K7Ag5Sb4O16 (P2, No. 3); DFT-PBEsol (remark: doubtful); hole mass (harmonic mean over directions): 2.094 m_e
calcium magnesium oxide (Ca3MgO12) (C2, No. 5); DFT (LDA); hole mass (harmonic mean over directions): 2.272 m_e
ZrTiO4 (I41md), at 9 GPa; LDA+U; hole mass (harmonic mean over directions): 1.914 m_e
lead magnesium sulfide (PbMgS2) (P3m1, No. 156), pressurized to 2 GPa; DFT (LDA); hole mass (harmonic mean over directions): 0.598 m_e
α-aluminum trihydride, pressurized to 20 GPa; vdW-DF-C09; hole mass (harmonic mean over directions): 0.626 m_e
sulfurous anhydride (Aea2, No. 41); PBEsol+D3; hole mass (harmonic mean over directions): 1.596 m_e
C2I4O2Pt2 (C2/c, No. 15), (010)-plane biaxial strain: +1.6%, cell clamped out of plane; HSE06+D3(BJ) (remark: doubtful); hole mass (harmonic mean over directions): 1.793 m_e
hafnium tin platinum sulfide (HfSnPt2S8) (P2/m, No. 10); rev-vdW-DF2 (remark: doubtful); hole mass (harmonic mean over directions): 1.189 m_e